First-principles data

Fe5Co3PtNi (P4mm)
functional: MACE-MPA-0 (machine-learned potential)
remark: doubtful: it relaxed to a cell whose proportions differ from the given one's by over 8%
softest optical mode frequency at q = 0 (negative if unstable): 65.28 cm-1

MnSO4 (Cmcm), -3.6% biaxial strain in the (001) plane
functional: SCAN
largest local spin magnetic moment μ_spin: 4.597 Bohr magnetons
expt.: unstrained MnSO4 (orthorhombic, Cmcm): ordered moment 4.8 μB (for Mn, 4.2 K)

MgZn3S2Se2 (Pmm2)
functional: HSE12s
calculated E_g^dir: 3.019 eV
Voigt–Reuss–Hill shear modulus: 27.85 GPa
Young's modulus (Voigt–Reuss–Hill average): 73.17 GPa
isotropic Poisson ratio (VRH): 0.314
polycrystalline longitudinal sound velocity: 4.980 km s⁻¹
transverse wave speed c_T in a polycrystalline solid: 2.595 km s⁻¹

Fe2S3 (C2/m)
functional: PBEsol+SOC
average DOS within approximately ±0.2 eV of the Fermi level: 0.866 states/eV per atom
largest local spin magnetic moment μ_spin: 2.653 Bohr magnetons
highest atom-resolved orbital moment m_L in absolute value: 0.068 Bohr magnetons

C5H9Br4Hg2NO2 (P1), on the lattice of C5H9Cl4Hg2NO2
functional: r²SCAN+rVV10
average electron effective mass: 0.81 m_0

Li2CdTe2 (P21/m), at 1.5 GPa
functional: r²SCAN+rVV10
hole effective mass m_h* harmonically averaged over directions: 0.416 m_0

AuIn (Pnma), +3.6% uniaxial strain along [100], other dimensions held
functional: r2SCAN
average DOS within approximately ±0.2 eV of the Fermi level: 0.309 states/eV per atom
uniaxial tensile stress (negative in compression): 3.130 GPa

MgLa2SiSe6 (R-3)
functional: PBEsol
cell volume per atom: 23.6 Å3/atom